{"compound": "Cu2InGaTe2Se2", "space_group": "C2", "system": "calculated at 300 K", "method": "r²SCAN+rVV10", "a-axis lattice thermal conductivity of a single 100 nm grain [W/(m·K)]": 2.8, "single-grain lattice thermal conductivity κl (b axis, 100 nm grain) [W/(m·K)]": 2.5, "κL ∥ c (within one 100 nm grain) [W/(m·K)]": 2.9}